DFT results

Q: What does GW (G0W0@r²SCAN) give for C<sub>34</sub>H<sub>44</sub> (P-1, No. 2) (external pressure of 1.5 GPa)?
A: The theoretical minimum vertical band gap is 3.141 eV.

Task: estimate the evGW@r²SCAN result for HfCa<sub>2</sub>GeO<sub>6</sub> (I4/m, No. 87).
Answer: theoretical minimum vertical band gap 7.664 eV and median optical transition energy 12.67 eV